{"compound": "Y–Ce co-doped polar o-phase HfO₂ (Pca2_1) with Y on 12.5% and Ce on 6.25% of cation sites, compensated by vacancies on 3.12% of O sites", "system": "stress-free, one quasi-random Hf26Y4Ce2O62 cell, single domain, axis 1 the long one and 3 along the polarization as counted from fluorite", "method": "DFT (LDA)", "remark": "not checked against measurements; the polar phase is strongly distorted", "piezoelectric stress coefficient e33 [C m⁻²]": -0.64, "piezoelectric stress coefficient e31 [C m⁻²]": -0.11, "piezoelectric stress coefficient e32 [C m⁻²]": -0.81, "piezoelectric stress coefficient e15 [C m⁻²]": 0.30, "piezoelectric stress coefficient e24 [C m⁻²]": 0.53}
{"compound": "the Si vacancy on Hf/Si-terminated C49 HfSi2(001)", "system": "ideal cut", "method": "RPBE", "remark": "not checked against measurements; this ideal face wouldn't be stable in equilibrium", "effective formation energy (stoichiometric bulk reference, 300 °C) [eV]": 0.91}
{"compound": "clean W(110) surface", "system": "reaction [C8H20NSi]* + HfCl4 → Cl* + [C8H20NSi]HfCl3* at a full inhibitor layer of butyl(dimethylamino)dimethylsilane (bound by SiMe2(nBu)(NMe2) → SiC8H20N* + ½ H2; 2.0 per nm²), 1.48 nm² cell, gas at 10 Pa", "method": "transition-state theory on rev-vdW-DF2//r2SCAN+rVV10", "remark": "not checked against measurements; from a constrained structure, not a true saddle; the product can fall back, so it assumes a further step that takes 1 s; with estimated vibrations", "log₁₀ of the net reaction rate per surface site (s⁻¹) at 150 °C, side reactions ignored": -20.8, "log₁₀ of the net reaction rate per surface site (s⁻¹) at 250 °C, side reactions ignored": -19.5, "log₁₀ of the net reaction rate per surface site (s⁻¹) at 350 °C, side reactions ignored": -18.6}
{"compound": "B20 CoSi", "space_group": "P2₁3", "method": "DFT-PBEsol", "a [Å]": 4.3857, "observed": "a = 4.438 Å (B20 (FeSi type))"}
{"compound": "one O atom filling a single Si vacancy in the top atomic layer of the Si-terminated (111) facet of CoSi₂", "system": "O relaxes off the site", "method": "RPBE on rescaled rev-vdW-DF2 geometries", "remark": "the same calculation in rev-vdW-DF2 missed its lab check on pure metals; the thin clean slab is slightly more stable with its upper planes slid; reference state: in this small cell a structure with slid planes lies lower", "energy change on moving the impurity to this site from an equivalent site 6.1 Å below the surface [eV]": -1.41}
{"compound": "zinc-blende CdS", "space_group": "F-43m", "system": "Crᵢ center", "method": "DD-RSH-CAM", "remark": "a lower state may be missing; this method missed its lab check on levels", "photoluminescence linewidth at 300 K for recombination of a valence-band hole with the defect in charge state +1 [eV]": 0.43}
{"compound": "Cu native-oxide surrogate, Cu₂O(100) with 5.6 bridging OH per square nanometer", "system": "reaction C2H5O* → C2H4 + OH* at a full inhibitor layer of ethanol (bound by EtOH + OH* → C2H5O* + H2O; 5.6 per nm²), 1.43 nm² cell", "method": "optB88-vdW//r2SCAN+rVV10", "remark": "r2SCAN+rVV10 missed its lab check on layers' densities and losses", "E_a [eV]": 2.49, "heat of reaction at the DFT energy level (ΔE), to adsorbed products [eV]": 0.58, "reaction energy ΔE, products fully separated [eV]": 0.93, "product desorption energy [eV]": 0.35}
{"compound": "atomic O adsorbed on bare Co(0001)", "system": "coverage 1.19 per nm²", "method": "RPBE", "length of the shortest adsorbate-to-surface O-Co bond [Å]": 1.87}
{"compound": "interstitial H in amorphous In-Zn oxide (In:Zn = 1:5)", "system": "150-atom sample no. 5", "method": "HISS + transition-state theory with r2SCAN prefactors", "remark": "a learned potential made the glass; the activation energy is too high, to judge by measurements", "activation energy for defect diffusion (charge +1, 100–400 °C) [eV]": 1.32, "lg(D_0 / cm² s⁻¹), charge state +1, Arrhenius fit over 100–400 °C": -0.6}
{"compound": "MgO with the sodium chloride structure", "system": "(001) film clamped to the lattice of VN, space group I4/mmm", "method": "r2SCAN+rVV10", "remark": "not checked against measurements", "mean bond distance around Mg [Å]": 2.069, "minimum Mg bond distance d_min [Å]": 2.048, "effective coordination number (ECoN) of Mg": 5.9, "maximum displacement d_max of Mg from its ideal site [Å]": 0.00, "maximum displacement d_max of O from its ideal site [Å]": 0.00}
{"compound": "InGaZnO₄ (amorphous, low density, 5.24 g/cm³)", "system": "O atom (of a hydroxyl; neighbours Ga at 1.95 Å (which has 5 O), In at 2.28 Å (6 O); H at 0.964 Å; 0.96 Å from the defect) at interstitial H (charge -1; as a hydroxyl; nearest metals Ga at 2.4 Å, Zn at 2.8 Å, In at 2.9 Å, Ga at 3.0 Å and Ga at 3.2 Å)", "method": "LAK on r2SCAN geometries", "remark": "such values missed their lab check; a learned potential made the glass; it may ionize in a larger cell; metals trap two of the electrons, and in HSE06 such forms are almost never as stable as charge +1; includes a lasting rearrangement of the glass", "¹⁷O quadrupole coupling C_Q (eQV_zz/h) [MHz]": -7.37, "quadrupole asymmetry parameter η": 0.73}
{"compound": "reaction Ir(acac)(CO)2* → Ir(acac)(CO)* + CO* on Al/Ir-terminated IrAl(110)", "system": "acac: acetylacetonate", "method": "rev-vdW-DF2", "Ir–C distance in the transition state, breaking bond [Å]": 3.19, "ν‡ (magnitude of the imaginary frequency, fixed slab) [1/cm]": 21, "net adsorbate charge at the transition state from Bader analysis [e]": -0.94, "zero-point energy correction to the forward activation energy [eV]": -0.02}
{"compound": "OH-terminated amorphous TiO₂ (4.1 OH nm⁻²)", "system": "full inhibitor layer of (dimethylamino)trimethylsilane (bound by SiMe3(NMe2) + H* → SiC3H9* + C2H7N), 1.46 nm² cell, 3.4 molecules per nm²", "method": "ωB97M-V//r2SCAN+rVV10", "remark": "r2SCAN+rVV10 missed its lab check on layers' densities and losses; one patch of a glass that a learned potential made", "average energy change of the reaction per molecule [eV]": -1.06, "ΔE_r of re-attaching the weakest-held molecule [eV]": -1.02}
{"compound": "the gas-phase reaction SiCl3(NEt2) → SiCl2(NEt2) + Cl", "method": "CCSD(T)//PBE0-D3(BJ)", "bond strength as the dissociation enthalpy at T = 298 K [kJ mol⁻¹]": 458.6}
{"compound": "[Fe(NH₃)₂(OH)(H₂O)₃]²⁺ complex in water", "system": "octahedral, sextet", "method": "B3LYP-D4/C-PCM with no outer waters", "harmonic wavenumber of the highest-frequency mode [1/cm]": 3822}
{"compound": "gas-phase reaction HfI4 + Si(CH3)(OSiH3)3 → Hf(CH3)I3 + SiI(OSiH3)3", "system": "second reactant: a molecular model of a methyl; surface modeled: a low-k organosilicate", "method": "PBE0-D3(BJ)//ωB97X-D3(BJ)", "remark": "not checked against measurements", "ΔH of reaction at 298 K [kJ mol⁻¹]": 103.9}
{"compound": "initially bare Ni(111), after adsorbing 1.6 S per nm²", "system": "0.62 nm² cell", "method": "rev-vdW-DF2//r2SCAN+rVV10", "remark": "its electronic state is in doubt; r2SCAN+rVV10 missed its lab check on level shifts", "work function [eV]": 5.40, "work-function difference, modified minus unmodified surface [eV]": 0.05}
{"compound": "HfO₂ in the tetragonal P42/nmc structure with Al replacing 6.25% of the cations, charge-balanced by vacancies on 1.56% of the O sites", "system": "stress-free, one quasi-random Hf30Al2O63 cell", "method": "DFT-HSE06", "remark": "not checked against measurements; the tetragonal cell is distorted, and is tetragonal only on average", "calculated band gap (counting any defect levels) [eV]": 5.92}
{"compound": "AlH3 adsorbed on Al/Co-terminated CoAl(110)", "method": "detailed balance with unit sticking on r2SCAN+rVV10//rev-vdW-DF2", "remark": "the same calculation in rev-vdW-DF2 missed its lab check on binding energies; the slab's lower magnetic state isn't used", "log10 k_des(200 °C) in s⁻¹": -27.8, "log10 k_des(300 °C) in s⁻¹": -20.2, "log10 k_des(400 °C) in s⁻¹": -15.0}
{"compound": "the reaction Mo(NH)F5* → Mo(NH)F4* + F* on Mo/N-terminated β-Mo2N(001)", "method": "rev-vdW-DF2", "Mo–F distance in the transition state, breaking bond [Å]": 2.50, "ν‡ (magnitude of the imaginary frequency, fixed slab) [1/cm]": 123, "net adsorbate charge at the transition state from Bader analysis [e]": -2.00, "zero-point energy correction to the forward activation energy [eV]": 0.00}
{"compound": "H_i near the a-Al₂O₃/a-InGaZnO₄ interface", "system": "1.7 Å into the amorphous InGaZnO4 from interface 2, bonded to 1 O at charge +1, bonded to 1 In at charge -1", "method": "DFT-HSE06", "remark": "one site in one model; one charge is only metastable; the glass itself may hold the carrier; this method missed its lab check", "+1/-1 CTL referenced to the VBM of amorphous InGaZnO₄ [eV]": 3.34, "E_c − E(+1/-1), amorphous InGaZnO₄ [eV]": -0.71, "+1/-1 CTL referenced to the VBM of amorphous Al₂O₃ [eV]": 3.22, "E_c − E(+1/-1), amorphous Al₂O₃ [eV]": 2.21}
{"compound": "a vacancy of Zr in amorphous Cu50Zr50", "system": "mean over sites", "method": "PBEsol on r2SCAN geometries", "remark": "not checked against measurements; a learned potential made the glass; only 1 site gave a value; sites were chosen for an easy hop of the host's atom", "vacancy formation energy relative to bulk Zr [eV]": 2.31}
{"compound": "α-cristobalite SiO₂(101) terminated by 4.9 non-geminal single silanol groups per nm²", "system": "reaction O-H* + MoOCl4 → O-MoOCl3* + HCl (first ligand exchange), 1.63 nm² cell", "method": "RPBE//r2SCAN+rVV10", "remark": "not checked against measurements", "adsorption energy of the reactant before it reacts (negative values mean binding) [eV]": 0.29, "net reaction energy including product desorption, from separated reactants to separated products [eV]": 0.43, "reaction energy from separated reactants to separated products, best site found [eV]": 0.29, "reaction energy ΔE, separated reactants → adsorbed products (before desorption) [eV]": 0.31, "E_des of the gaseous product [eV]": 0.12}
{"compound": "free pair of neutral molybdenum and technetium atoms", "system": "lowest electronic state found, positive if the Tc end is positive", "method": "scalar-relativistic r2SCAN", "dipole moment at a separation of 0.3 Å [D]": 0.09, "dipole moment at a separation of 0.35 Å [D]": 0.66, "dipole moment at a separation of 0.4 Å [D]": 0.19, "dipole moment at a separation of 0.45 Å [D]": -0.22, "dipole moment at a separation of 0.5 Å [D]": -0.68, "dipole moment at a separation of 0.6 Å [D]": -1.09}
{"compound": "cubic Rh", "space_group": "Fm-3m", "system": "Pb substituting for Rh at the unstable stacking fault for 1/6[11-2] slip on (111)", "method": "PBEsol on r2SCAN geometries", "remark": "not checked against measurements", "E_seg at the site nearest the fault plane, negative for binding [eV]": -0.266}
{"compound": "gas-phase reaction LaCl3(thf) → LaCl3 + THF", "system": "thf: tetrahydrofuran", "method": "a collision-limit estimate on r2SCAN-D4//PBE0-D3(BJ)", "remark": "not checked against measurements", "log10 of the upper-bound first-order rate constant (s⁻¹) in the high-pressure limit at 200 °C": 4.9, "log10 of the upper-bound first-order rate constant (s⁻¹) in the high-pressure limit at 300 °C": 7.3, "log10 of the upper-bound first-order rate constant (s⁻¹) in the high-pressure limit at 400 °C": 8.9}
{"compound": "Ti vacancy on Al-terminated D022 Al3Ti(110)", "system": "ideal cut, lowest-energy termination", "method": "RPBE", "remark": "the same calculation in r2SCAN missed its lab check on pure metals' adatoms; its lowest form is Al vacancy plus Al on Ti's site; a lower path may exist; uses lower magnetic states in which it wasn't relaxed", "energy barrier to migration parallel to [-110] [eV]": 3.22, "activation energy for diffusion along [-110] (formation + migration), stoichiometric crystal at 300 °C [eV]": 4.78, "transition-state energy above the lowest-lying metastable state on the migration path along [-110] [eV]": 3.21, "E_m⊥, migration barrier perpendicular to the [-110] direction [eV]": 3.22, "effective diffusion barrier across [-110], formation energy plus migration barrier, stoichiometric crystal at 300 °C [eV]": 4.78, "migration energy perpendicular to [-110] referenced to the lowest metastable state on the path [eV]": 3.21}
{"compound": "Co substituting for Al at the Σ3 (112)[1-10] symmetric tilt grain boundary in CsCl-type NiAl", "system": "2.49 solute atoms per nm²", "method": "DFT-PBEsol", "magnetic moment at the Co solute site [μ_B]": 1.14}
{"compound": "NbBr* + H* → Nb* + HBr* on NbSi₂ (10-12), Si-terminated surface", "method": "harmonic transition-state theory on r2SCAN+rVV10//rev-vdW-DF2", "remark": "the same calculation in rev-vdW-DF2 missed its lab check on barriers; the surface itself rearranges; only an estimate, as no saddle converged", "lg(k_rev/s⁻¹) at 300 °C, site-normalised, unit coverages": 11.0}
{"compound": "F-terminated monoclinic ZrO₂(001) (7.5 bridging F/nm²)", "system": "surface F atom (bonded to 2 Zr; level with the surface's top heavy atom; one of 4 alike)", "method": "PBEsol ΔSCF on r2SCAN+rVV10 geometries", "remark": "its lab check passed, but had no case like this", "F 1s BE (vs. E_vac, one-point calibration to experiment) [eV]": 690.57}
{"compound": "unsupported MgO(100) film (NaCl structure, Fm-3m, 8 cation layers)", "system": "2×2 cell, with 2 × (O replaced by 2 F) on each face per 35 Å² cell", "method": "r2SCAN+rVV10", "remark": "not checked against measurements; the k-mesh can miss a band edge", "two-surface average ionization energy (IE) [eV]": 6.56, "electron affinity E_vac − E_C (avg. of both sides) [eV]": 2.40, "calculated band gap (counting any surface states) [eV]": 4.17}
{"compound": "aqueous [Au(CH₄N₂S)₂]⁺ ion", "system": "linear, singlet, ligand bound by 2 S; ligand, in any protonation state: thiourea", "method": "B3LYP-D4/C-PCM with no outer waters", "N–H bond length for the most positively charged H [Å]": 1.016, "zero-point vibrational energy [kJ mol⁻¹]": 326.5, "coordination number of gold": 2}